amorphous mixed oxide of indium, gallium and zinc in the atomic proportions 4:1:1, O atom (bonded to 2 In, 1 Ga and 1 Zn; 2.45 Å from the defect) at interstitial H (charge -1; as H on metal; nearest metals Zn at 1.8 Å, In at 1.8 Å, In at 2.8 Å, Ga at 2.9 Å and In at 3.0 Å) | r2SCAN (remark: such values missed their lab check; a learned potential made the glass; usually not the lowest form at this charge) | ¹⁷O QCC (C_Q): 2.14 MHz | quadrupolar asymmetry: 0.34
a-In-Zn-O (cation ratio In:Zn = 1:1), Zn atom (bonded to 4 O; 3.22 Å from the defect) at an O vacancy holding two H (charge 0; as two H on metals; the missing O was bonded to 3 In and 1 Zn; nearest metals Zn at 1.9 Å, In at 2.1 Å, In at 2.2 Å, In at 2.7 Å and Zn at 3.2 Å) | HSE06 on r2SCAN geometries (remark: such values missed their lab check; a learned potential made the glass) | ⁶⁷Zn quadrupolar coupling constant C_Q: 27.6 MHz
clean m-HfO2(001), reacted WF6 (split into F5OW (with O from the slab, on Hf) and F (on Hf)), adsorption density 0.95 nm⁻² | r2SCAN on r2SCAN+rVV10 geometries (remark: the surface is metastable, as it has a lower form; other products may be lower) | adsorbate-induced VL shift vs. the surface before adsorption: 0.07 eV
(2×1)-reconstructed Si(100) surface with each dimer atom capped by a single F, etch step (*Si)2(*SiF)Si• + CH3Cl(g) → (*Si)2(*SiF)SiCl + CH3(g) (the dangling bond taking Cl from CH3Cl), supercell cross-section 1.18 nm² | r2SCAN+rVV10 (remark: its k-points omit Γ, so the gap may be too wide) | vacuum-referenced energy of the slab's lowest unoccupied state after reaction and desorption of any volatile product: -5.24 eV